{"compound": "Ta3VNb2Ru2", "space_group": "Fmmm", "method": "r2SCAN meta-GGA", "average bond length from V to its 8 closest atoms [angstrom]": 2.757}